Simulation summary

DD-RSH-CAM with spin-orbit coupling predicts that zinc beryllium sulfide (ZnBe2S3) (#44) has a calculated band gap of 4.6 eV.
r2SCAN gives Nb-doped WS2 (10^18 cm⁻³) grown at 675 °C with an anion share of 0.1 (remark: an upper limit) a log10 of the compensating charge per cm³ of 12.
DFT (r2SCAN) gives Li6PoO2 (#227) a density of 3.86 g/cm³, an energy above competing phases of 22 meV/atom and a cohesive energy of 3.56 eV/atom.
r2SCAN+rVV10 gives sodium yttrium bromide (Na3YBr6) (#14) a density of 3.69 g/cm³, an energy above competing phases of 7 meV/atom and a cohesive energy of 3.59 eV/atom.